DFT results

| Formula | Space group | Theory | Result |
|---|---|---|---|
| CaIrZnGa | Cmc21, No. 36 | r²SCAN | 5d-projected electron count per Ir site in the occupied bands 8.5; centroid of the occupied Ir 5d PDOS (EF = 0) -2.52 eV; 3d-projected electron count per Zn site in the occupied bands 10; centroid of the occupied Zn 3d PDOS (EF = 0) -7.27 eV; 4s-projected electron count per Ga site in the occupied bands 1.5; centroid of the occupied Ga 4s PDOS (EF = 0) -6.67 eV |
| MgNiMnO(PO4)2 | Pnma, No. 62 | r2SCAN+U | 2p-projected electron count per O site in the occupied bands 5.1; VBM-referenced center of mass of the occupied O 2p partial DOS -3.76 eV |
| C6H13InO3 | P1, No. 1 | r2SCAN+rVV10 | 2p-projected electron count per C site in the occupied bands 3.0; VBM-referenced center of mass of the occupied C 2p partial DOS -4.49 eV; 2p-projected electron count per O site in the occupied bands 4.5; VBM-referenced center of mass of the occupied O 2p partial DOS -3.94 eV |
| TlSc2F7 | Cmmm, No. 65 | r²SCAN | 2p-projected electron count per F site in the occupied bands 5.6; VBM-referenced center of mass of the occupied F 2p partial DOS -3.04 eV |
| Hf2TiNi3PdAs4 | Pm | r²SCAN | 4d-projected electron count per Pd site in the occupied bands 9.1; centroid of the occupied Pd 4d PDOS (EF = 0) -3.99 eV; 4s-projected electron count per As site in the occupied bands 1.5; centroid of the occupied As 4s PDOS (EF = 0) -12.28 eV; 4p-projected electron count per As site in the occupied bands 3.8; centroid of the occupied As 4p PDOS (EF = 0) -4.47 eV |
| ordered Sr0.75Ca0.25Zn | P4/mmm, No. 123 | r²SCAN | 3d-projected electron count per Zn site in the occupied bands 10; centroid of the occupied Zn 3d PDOS (EF = 0) -7.18 eV |
| Zn12InAl6 | R-3m, No. 166 | r²SCAN | 3p-projected electron count per Al site in the occupied bands 3.0; centroid of the occupied Al 3p PDOS (EF = 0) -3.82 eV |
| C9H11NO5S | P21, No. 4 | r2SCAN+rVV10 | 2p-projected electron count per C site in the occupied bands 2.8; VBM-referenced center of mass of the occupied C 2p partial DOS -4.29 eV; 1s-projected electron count per H site in the occupied bands 0.6; VBM-referenced center of mass of the occupied H 1s partial DOS -5.58 eV; 2p-projected electron count per O site in the occupied bands 4.8; VBM-referenced center of mass of the occupied O 2p partial DOS -3.03 eV |
| V6MoCr3 | P21/m | r²SCAN | 3d-projected electron count per V site in the occupied bands 3.9; centroid of the occupied V 3d PDOS (EF = 0) -1.54 eV; 4d-projected electron count per Mo site in the occupied bands 5.5; centroid of the occupied Mo 4d PDOS (EF = 0) -2.23 eV; 3d-projected electron count per Cr site in the occupied bands 5.2; centroid of the occupied Cr 3d PDOS (EF = 0) -1.65 eV |
| CaAu2Br8 | I422, No. 97 | r2SCAN+rVV10 | 5d-projected electron count per Au site in the occupied bands 9.2; VBM-referenced center of mass of the occupied Au 5d partial DOS -3.79 eV; 4p-projected electron count per Br site in the occupied bands 5.4; VBM-referenced center of mass of the occupied Br 4p partial DOS -1.75 eV |
| CaMoON2 | P1 | r²SCAN | 4d-projected electron count per Mo site in the occupied bands 3.7; VBM-referenced center of mass of the occupied Mo 4d partial DOS -4.20 eV; 2p-projected electron count per O site in the occupied bands 5.1; VBM-referenced center of mass of the occupied O 2p partial DOS -3.12 eV; 2p-projected electron count per N site in the occupied bands 4.1; VBM-referenced center of mass of the occupied N 2p partial DOS -2.71 eV |
| Ba4GdSbO8 | Cmmm, No. 65 | r²SCAN | 5p-projected electron count per Ba site in the occupied bands 5.9; VBM-referenced center of mass of the occupied Ba 5p partial DOS -11.37 eV; 5d-projected electron count per Gd site in the occupied bands 1.4; VBM-referenced center of mass of the occupied Gd 5d partial DOS -2.84 eV; 4f-projected electron count per Gd site in the occupied bands 7.1; VBM-referenced center of mass of the occupied Gd 4f partial DOS -2.16 eV |
| PtAuBi4 | P21/c, No. 14 | r2SCAN+rVV10 | 6p-projected electron count per Bi site in the occupied bands 3.2; centroid of the occupied Bi 6p PDOS (EF = 0) -3.07 eV |
| ZrPdAuZn | F-43m, No. 216 | r²SCAN | 3d-projected electron count per Zn site in the occupied bands 10; centroid of the occupied Zn 3d PDOS (EF = 0) -7.43 eV |
| Ti3Pt3Zn2 | Immm, No. 71 | r²SCAN | 3d-projected electron count per Ti site in the occupied bands 3.0; centroid of the occupied Ti 3d PDOS (EF = 0) -2.09 eV; 5d-projected electron count per Pt site in the occupied bands 9.0; centroid of the occupied Pt 5d PDOS (EF = 0) -4.04 eV; 3d-projected electron count per Zn site in the occupied bands 9.9; centroid of the occupied Zn 3d PDOS (EF = 0) -7.61 eV |
| Nb4Ru4Ir5 | I4/m | r²SCAN | 4d-projected electron count per Nb site in the occupied bands 4.1; centroid of the occupied Nb 4d PDOS (EF = 0) -3.29 eV; 4d-projected electron count per Ru site in the occupied bands 7.2; centroid of the occupied Ru 4d PDOS (EF = 0) -2.99 eV; 5d-projected electron count per Ir site in the occupied bands 7.8; centroid of the occupied Ir 5d PDOS (EF = 0) -3.71 eV |
| LiMgF3 | R3c | r²SCAN | 2p-projected electron count per F site in the occupied bands 5.8; VBM-referenced center of mass of the occupied F 2p partial DOS -1.21 eV |
| InGaRhS4 | Imma, No. 74 | r²SCAN | 5s-projected electron count per In site in the occupied bands 0.9; centroid of the occupied In 5s PDOS (EF = 0) -7.37 eV; 5p-projected electron count per In site in the occupied bands 1.5; 4s-projected electron count per Ga site in the occupied bands 1.1; centroid of the occupied Ga 4s PDOS (EF = 0) -7.59 eV; 4p-projected electron count per Ga site in the occupied bands 1.6 |
| HgBi2 | I4/mmm, No. 139 | r2SCAN+rVV10 | 5d-projected electron count per Hg site in the occupied bands 9.9; centroid of the occupied Hg 5d PDOS (EF = 0) -7.23 eV; 6s-projected electron count per Bi site in the occupied bands 1.9; centroid of the occupied Bi 6s PDOS (EF = 0) -10.99 eV; 6p-projected electron count per Bi site in the occupied bands 3.3; centroid of the occupied Bi 6p PDOS (EF = 0) -2.80 eV |
| Tm5Sb3 | Pnma, No. 62 | r2SCAN+rVV10 | 5d-projected electron count per Tm site in the occupied bands 2.2; centroid of the occupied Tm 5d PDOS (EF = 0) -2.14 eV; 5s-projected electron count per Sb site in the occupied bands 1.4; centroid of the occupied Sb 5s PDOS (EF = 0) -10.08 eV; 5p-projected electron count per Sb site in the occupied bands 3.7; centroid of the occupied Sb 5p PDOS (EF = 0) -3.33 eV |
| Ag3ZnCl6 | Cmc21 | r²SCAN | 4d-projected electron count per Ag site in the occupied bands 9.8; VBM-referenced center of mass of the occupied Ag 4d partial DOS -2.33 eV; 3d-projected electron count per Zn site in the occupied bands 10; VBM-referenced center of mass of the occupied Zn 3d partial DOS -6.14 eV; 3p-projected electron count per Cl site in the occupied bands 5.6; VBM-referenced center of mass of the occupied Cl 3p partial DOS -2.72 eV |
| KRa4F10 | I4/m | r²SCAN | 3p-projected electron count per K site in the occupied bands 6.0; centroid of the occupied K 3p PDOS (EF = 0) -9.24 eV; 2p-projected electron count per F site in the occupied bands 5.8; centroid of the occupied F 2p PDOS (EF = 0) -0.70 eV |
| C6H6N10O8 | P-1, No. 2 | r2SCAN+rVV10 | 2p-projected electron count per N site in the occupied bands 2.8; VBM-referenced center of mass of the occupied N 2p partial DOS -6.37 eV |
| C10H16BrN3 | Cc, No. 9 | r2SCAN+rVV10 | 4p-projected electron count per Br site in the occupied bands 5.7; VBM-referenced center of mass of the occupied Br 4p partial DOS -0.50 eV |